crystal, space group, case, method, remark, result
YAu3S3, R-3c, -, r2SCAN+rVV10, -, calculated minimum vertical gap between the valence and conduction bands 1.92 eV
CaSi2Sb, P21/m, -, r²SCAN, -, mass per unit volume 3.47 g/cm3; E_hull (compound itself excluded from the hull) 67 meV per atom; atomization energy per atom 3.97 eV per atom; electronic DOS g(E_F) 0.11 per eV per atom
Sc2Te2Se, Fddd, -, r2SCAN+rVV10, -, net spin moment 0.00 Bohr magnetons per atom
molybdenum(IV) sulfide, P-62c, -, evGW0, -, calculated energy band gap 1.63 eV
CuCoAsO5, P21/c, -, r2SCAN+U+rVV10, -, ΔE_f -1.20 eV per atom
SrLa2MnO6, C2/c, -, r2SCAN+U, -, mass per unit volume 5.86 g/cm3
Co3MnSe4, P-4m2, -, r2SCAN+rVV10, -, ΔE_f -0.42 eV per atom
Ca3Cu8O11, P2/m, -, r2SCAN+U, -, G 49 GPa; elastic modulus 128 GPa
CuSnP, P4/nmm, -, r2SCAN+rVV10, -, net spin moment 0.00 Bohr magnetons per atom
trirutile nickel tantalate, -, "plane: (0 0 1), along: 1 0 0", r²SCAN, -, (001)[100] ideal shear strength 19.6 GPa; shear strain at maximum shear stress 35 %
YRuGaSb3, P4/nmm, -, r2SCAN+rVV10, -, mass per unit volume 7.39 g/cm3; E_hull (compound itself excluded from the hull) 190 meV per atom; atomization energy per atom 4.22 eV per atom; electronic DOS g(E_F) 0.28 per eV per atom
UOs3B, Pm-3m, -, GGA-PBEsol, -, B_0 292 GPa
Cu3InO3, C2/c, -, r²SCAN, -, average volume per atom 12.9 Å^3/atom
(021)-oriented Na3BP2O8 surface, C2/c, -, r²SCAN, perhaps lowered by a distortion, γ_surf 0.64 J/m²
Y2ZrN2S2, Pnma, -, r2SCAN+rVV10, -, mass per unit volume 4.59 g/cm3; E_hull (compound itself excluded from the hull) 14 meV per atom; atomization energy per atom 6.52 eV per atom
AuCAs, P2/m, -, r2SCAN+rVV10, -, mass per unit volume 9.67 g/cm3; E_hull (compound itself excluded from the hull) 50 meV per atom; atomization energy per atom 4.82 eV per atom; electronic DOS g(E_F) 0.18 per eV per atom
Sc3AsSe6, P-1, -, r2SCAN+rVV10, -, mass per unit volume 4.63 g/cm3; E_hull (compound itself excluded from the hull) 5 meV per atom; atomization energy per atom 4.70 eV per atom
Ta2ReC2, I4/mmm, -, GGA-PBEsol, -, mass per unit volume 16.05 g/cm3; E_hull (compound itself excluded from the hull) 120 meV per atom; electronic DOS g(E_F) 0.57 per eV per atom
YAu3O6, C2/c, -, r2SCAN+rVV10, -, calculated energy band gap 1.60 eV
Fe3PdN, Pm-3m, -, r²SCAN, -, G 51 GPa; elastic modulus 141 GPa
PtBe, P4/mmm, -, r²SCAN, -, ΔE_f -0.77 eV per atom
TiTaMn6, Pmm2, -, r²SCAN, -, average volume per atom 15.1 Å^3/atom
LiFe2TcO6, P1, -, r2SCAN+U, -, average volume per atom 10.2 Å^3/atom
Cu3HgMnSbO6, C2, -, r2SCAN+U, the magnetic order is undecided, maximum local moment m_max 4.20 Bohr magnetons; magnetization 0.00 T; absolute value of the spin polarization at E_F 0.00 %; energy of the lowest non-ferromagnetic order relative to the ferromagnetic state -2 meV per magnetic atom